LaYO3 (space group P-3m1) (+2% uniaxial strain along [0001]) was studied in r²SCAN, where its volume per atom equals 15.1 Å^3/atom. Within HSE06, trigonal YPd2As2 (space group P-3m1) is found to have an elastic stiffness c33 of 154.8 GPa, an elastic stiffness c44 of 37.98 GPa, a ν (Hill average) of 0.344, a speed of sound (longitudinal, polycrystalline) of 4.513 km s⁻¹, an aggregate shear-wave velocity VS of 2.199 km s⁻¹ and a ΘD (elastic) of 273.4 K.